formula  symmetry  case  experiment  functional  result
Ti<sub>2</sub>VS<sub>2</sub>Se<sub>4</sub>  P3m1, trigonal  with the lattice vectors of TaTi<sub>2</sub>S<sub>2</sub>Se<sub>4</sub>  -  rev-vdW-DF2  electronic density of states near the Fermi level (within about 0.2 eV) 0.411 states/eV per atom; spin polarisation in the vicinity of the Fermi level -38.48 %; highest spin moment of any atom 0.746 μB
MnTi  P4/nmm, tetragonal  -  -  PBEsol  electronic density of states near the Fermi level (within about 0.2 eV) 1.313 states/eV per atom; Fermi velocity averaged over the Fermi surface 2.271 10⁵ m/s
HfNi2Al5  I4/mmm  -  -  BLYP  electronic density of states near the Fermi level (within about 0.2 eV) 0.325 states/eV per atom
NbTiSr<sub>2</sub>O<sub>6</sub>  C2/m, monoclinic  -  -  HSE06  electronic density of states near the Fermi level (within about 0.2 eV) 0.183 states/eV per atom
PtSnTiTe<sub>6</sub>  Cm, monoclinic  (010) plane strained biaxially by -3.6%, remaining dimensions unchanged  -  LDA  electronic density of states near the Fermi level (within about 0.2 eV) 0.309 states/eV per atom
Ti3MoCo2Si3  Amm2  -  -  HSE06  electronic density of states near the Fermi level (within about 0.2 eV) 0.366 states/eV per atom
Hf4Zr2FeAs2  Amm2  -3% uniaxial strain along [010], other dimensions held  -  HSE06  electronic density of states near the Fermi level (within about 0.2 eV) 0.533 states/eV per atom; E<sub>strained</sub> − E<sub>unstrained</sub> 13.60 meV per atom; stress along the uniaxial loading direction (positive for tension) -7.958 GPa
Pd<sub>7</sub>Ta  I4/mmm, tetragonal  biaxially strained by +3% in the (110) plane  -  rSCAN  electronic density of states near the Fermi level (within about 0.2 eV) 0.434 states/eV per atom
Pb<sub>3</sub>Ni<sub>2</sub>IrLa<sub>3</sub>  P-62m, hexagonal  biaxially strained by -1.5% in the (0001) plane  -  r²SCAN  electronic density of states near the Fermi level (within about 0.2 eV) 0.452 states/eV per atom; E<sub>strained</sub> − E<sub>unstrained</sub> 4.246 meV per atom; average in-plane stress (tensile positive) -1.944 GPa
Mo<sub>8</sub>V  I4/mmm, tetragonal  biaxially strained by +0.8% in the (001) plane  -  LDA  electronic density of states near the Fermi level (within about 0.2 eV) 0.560 states/eV per atom; E<sub>strained</sub> − E<sub>unstrained</sub> 3.240 meV per atom; average in-plane stress (tensile positive) 4.214 GPa
dhcp cobalt  -  -  Co (phase not stated): ordered moment = 1.71 μB (for Co, spin moment, 3d plus 4s, neutron diffraction)  r²SCAN  electronic density of states near the Fermi level (within about 0.2 eV) 0.663 states/eV per atom; Fermi velocity averaged over the Fermi surface 4.183 10⁵ m/s; spin polarisation in the vicinity of the Fermi level -63.22 %; highest spin moment of any atom 1.944 μB
gallium arsenide  P6<sub>3</sub>/mmc, hexagonal  with the lattice vectors of AlAs  -  LDA (VWN)  electronic density of states near the Fermi level (within about 0.2 eV) 0.393 states/eV per atom; Fermi velocity averaged over the Fermi surface 8.548 10⁵ m/s